Calculations on La4FeOS6 (P63mc) with r²SCAN yield a hole mass (along c) of 11 m_e. With r²SCAN, we obtain for LaPdAl11 (C2/m) a states at the Fermi level per eV per atom of its element (La 5d) of 0.67, a states at the Fermi level per eV per atom of its element (La 4f) of 0.19, a states at the Fermi level per eV per atom of its element (Pd 4d) of 0.21 and a states at the Fermi level per eV per atom of its element (Al 3p) of 0.25. With r²SCAN, we obtain for Ba2Mg3AlGe4 (P-4m2) a field gradient Vzz (Ba) of -1.39 ×10²¹ V/m², a field gradient's asymmetry (Ba) of 0.84, a quadrupole coupling size (Ba) of 7.93 MHz, a highest NQR line (Ba) of 4.41 MHz, a field gradient Vzz (Al) of -0.13 ×10²¹ V/m² and a field gradient's asymmetry (Al) of 0.00. Calculations on Ni3Co3Te2O16 (Cm) with r2SCAN+U yield a density of 5.82 g/cm³. With r2SCAN+rVV10, we obtain for Cs2Be2S3 (C2/c) a distance to the next valence band of 0.03 eV. Calculations on CsInCl2F2 (P4/mmm) with HSE06 yield a calculated band gap of 5.08 eV. With r2SCAN+rVV10, we obtain for C13H14BrN3O2 (P-1) an elastic constant (C11) of 33.0 GPa, an elastic constant (C12) of 5.8 GPa, an elastic constant (C13) of 8.4 GPa, an elastic constant (C22) of 28.9 GPa, an elastic constant (C23) of 11.9 GPa and an elastic constant (C33) of 19.9 GPa. Calculations on MgAg3ZnAl (Cmcm) with r²SCAN yield a states at the Fermi level per eV per atom of its element (Ag 4d) of 0.037, a states at the Fermi level per eV per atom of its element (Zn 3d) of 0.007 and a states at the Fermi level per eV per atom of its element (Al 3p) of 0.53. With r²SCAN, we obtain for Ca4PdAg3 (Pmm2) (remark: metallic, and in good metals electrons carry most of the heat) a bulk over shear modulus of 2.30, a longitudinal sound speed of 3.74 km/s, a transverse sound speed of 1.96 km/s, a mean sound speed of 2.19 km/s, a Debye temperature of 221 K and a minimum lattice thermal conductivity of 0.49 W/(m K). Calculations on CaRhAl5 (P4/mmm) with r²SCAN yield a mean Bader charge (Ca) of 1.16 e, a mean Bader charge (Rh) of -4.35 e and a mean Bader charge (Al) of 0.64 e. With r2SCAN shifted to the HSE06 gap + spin-orbit coupling, we obtain for NaTlPb2Br6 (R3) a refractive index at 589 nm (across c) of 2.35 and a refractive index at 589 nm (along c) of 2.32. Calculations on Li2PtF6 (P42/mnm) with r²SCAN yield a gap slope with pressure of 15.1 meV/GPa, a calculated gap slope with log volume of -0.86 eV, a calculated least direct gap slope with log volume of -1.16 eV and a hydrostatic bulk modulus of 57.2 GPa. Calculations on TlTcCl4 (P-1) with r2SCAN+rVV10 yield a sizes of spin moments (with spin-orbit coupling, Tc) of 0.86 μB. With r2SCAN+U shifted to the HSE06 gap, we obtain for Mn2F7 (C2/m) a calculated onset above band gap of 0.05 eV, an onset of direct absorption at 10 per μm of 3.18 eV, a direct absorption at 589 nm of 0.00 per μm and an efficiency of an ideal solar cell 0.5 μm thick by direct absorption of 16.9 %. Calculations on Pu2ZnSi3 (Fmmm) with r²SCAN yield a states at Fermi level with spin-orbit coupling of 0.69 per eV per atom. With r2SCAN + spin-orbit coupling, we obtain for Rb3YSb2O6 (P-3m1) a valence spin splitting of 0.00 meV, a valence spin splitting coefficient α of 0.00 eV Å, a conduction spin splitting of 0.00 meV and a conduction spin splitting coefficient α of 0.00 eV Å.